We ran DFT-r2SCAN on ordered Hf0.5Zr0.5NbS4 (C2/m) and found that its density of states N(E) averaged over approximately EF ± 0.4 eV is 0.372 states/eV per atom. When PtFeNi6 (Cmmm) is calculated with DFT (LDA), the density of states N(E) averaged over approximately EF ± 0.4 eV is 1.288 states/eV per atom, the electron spin polarization in an energy window around EF is -41.55 % and the maximum atom-resolved spin moment is 2.710 μB.